{"formula": "4H-SiC", "case": "(C(i)–S(C)) defect complex, 4H polytype, charge +1, spin 1/2, on the hexagonal site of C, about C1 symmetry, nucleus: Si with 4 C at 1.73 to 1.89 Å, 1.73 Å from the atom with the most spin", "xc": "DD-PBE0 on HSE06 geometries", "net spin on the atom (in its Voronoi cell) [electrons]": 0.020}
{"formula": "monoclinic HfO2", "case": "(W(Hf)–Sc(Hf)) defect complex, charge 0, spin 1/2, about C1 symmetry, nucleus: Hf with 7 O at 2.04 to 2.23 Å, 3.42 Å from the atom with the most spin", "xc": "DD-PBE0 on HSE06 geometries", "net spin on the atom (in its Voronoi cell) [electrons]": 0.005}